Computed values

ordered Mg0.5Cd0.5S (P3m1), (10-10) in-plane biaxial strain of +2% by GLLB-SC -> harmonic mean of the directional hole effective masses 0.659 mₑ
PbS (Cmcm) by r²SCAN+rVV10 -> harmonic mean of the directional hole effective masses 0.226 mₑ [experiment: PbS (halite, Fm-3m): hole mass 0.1 m_e (density-of-states)]
Ti2RuNiBi2 (I-42d), (001) in-plane biaxial strain of +0.8% by r²SCAN -> harmonic mean of the directional hole effective masses 0.645 mₑ, energy relative to the unstrained structure 1.683 meV per atom, average in-plane stress (tensile positive) 1.728 GPa
HgInTeI (P3m1), under biaxial strain of +1.6% in the (0001) plane, other dimensions fixed by rVV10 -> harmonic mean of the directional hole effective masses 0.259 mₑ, energy relative to the unstrained structure 3.246 meV per atom, average in-plane stress (tensile positive) 0.814 GPa
calcium orthovanadate (C2), in the Sr3V2O8 lattice by r²SCAN (remark: doubtful) -> harmonic mean of the directional hole effective masses 4.600 mₑ
C4H21NO6 (P21/m), P = 2 GPa by optB88-vdW (remark: doubtful) -> harmonic mean of the directional hole effective masses 3.441 mₑ
Rb2MgCdF6 (Fm-3m) by GGA-PBEsol (remark: doubtful: two programs disagree under PBEsol) -> harmonic mean of the directional hole effective masses 6.741 mₑ
C4H4O2 (P21), P = 1 GPa by PBEsol+D3(BJ) (remark: doubtful) -> harmonic mean of the directional hole effective masses 2.845 mₑ